cubic perovskite strontium titanate, Ce(Sr) | HSE06 | r_min(Ce–O), charge state q = +2: 2.26 Å | displacement of Ce from the lattice site in charge state +2: 0.30 Å | r_min(Ce–O), charge state q = +1: 2.57 Å | displacement of Ce from the lattice site in charge state +1: 0.01 Å
rhombohedral LaAlO3 [R-3c], Ce on Al's site | r2SCAN | r_min(Ce–O), charge state q = +1: 2.12 Å | displacement of Ce from the lattice site in charge state +1: 0.00 Å | r_min(Ce–O), charge state q = 0: 2.17 Å | displacement of Ce from the lattice site in charge state 0: 0.00 Å